Computed values

According to BSE on r²SCAN, HgPdP2O7 (space group C2/c, No. 15) has a P K-edge linear dichroism of 0.58 Mb and a redshift of the first phosphorus K-edge peak from the conduction band onset by the Bethe-Salpeter equation of -2.6 eV. At the BSE on r²SCAN level, ordered Ga0.25Al0.75P (space group P-43m, No. 215) shows a P K-edge linear dichroism of 0.00 Mb and a redshift of the first phosphorus K-edge peak from the conduction band onset by the Bethe-Salpeter equation of -1.5 eV. At the BSE on r²SCAN level, monoclinic SiP2O7 shows a P K-edge linear dichroism of 0.87 Mb and a redshift of the first phosphorus K-edge peak from the conduction band onset by the Bethe-Salpeter equation of 2.1 eV. At the BSE on r²SCAN level, ZnGaPS (space group R3m, No. 160) shows a P K-edge linear dichroism of 0.15 Mb and a redshift of the first phosphorus K-edge peak from the conduction band onset by the Bethe-Salpeter equation of -0.7 eV. At the BSE on r²SCAN level, Sr2GaGeP (space group P21/m, No. 11) shows a P K-edge linear dichroism of 0.20 Mb and a redshift of the first phosphorus K-edge peak from the conduction band onset by the Bethe-Salpeter equation of -1.2 eV. At the BSE on r²SCAN level, ordered GaAs0.75P0.25 (space group P-43m, No. 215) shows a P K-edge linear dichroism of 0.00 Mb and a redshift of the first phosphorus K-edge peak from the conduction band onset by the Bethe-Salpeter equation of -1.0 eV. At the BSE on r²SCAN level, AgCu2PS4 (space group Pmn21, No. 31) shows a P K-edge linear dichroism of 0.10 Mb and a redshift of the first phosphorus K-edge peak from the conduction band onset by the Bethe-Salpeter equation of 0.5 eV. According to BSE on r²SCAN, CaH4P2O8 (space group P-1, No. 2) has a P K-edge linear dichroism of 1.30 Mb and a redshift of the first phosphorus K-edge peak from the conduction band onset by the Bethe-Salpeter equation of 1.7 eV. At the BSE on r²SCAN level, CdSnP2 chalcopyrite shows a P K-edge linear dichroism of 0.06 Mb and a redshift of the first phosphorus K-edge peak from the conduction band onset by the Bethe-Salpeter equation of -0.2 eV.